DFT results

When the (010) surface of NaHgSe (space group C2/m) (8.0 Å film) is calculated with HSE12, the calculated lowest direct band-gap energy E_dir is 2.909 eV.
We ran PBEsol on Mg substituting for Al (site 1 of 3) in Ga3Al3P5Sb (space group Cm) (1 in 9) (remark: doubtful: it relaxed to a cell whose proportions differ from the given one's by over 8%) and found that its calculated largest eigenvalue gap in the neighborhood of the Fermi level is 0.563 eV and its calculated gap between the highest occupied and lowest unoccupied levels is 0.000 eV.
When a neutral Zn-on-Rh antisite in RhAg3Zn4 (space group P4/mmm) (32-atom cell, from the pure elements) is calculated with mBEEF (remark: doubtful: it includes the strain energy of another functional's geometry), the ΔE_f is 0.99 eV.
When W_Cd in hawleyite (cadmium sulphide) (on 1 of 16 sublattice sites) is calculated with mTASK (remark: doubtful), the total spin moment m_s of the cell is 0.003 Bohr magnetons and the maximum site-projected spin moment is 0.009 Bohr magnetons.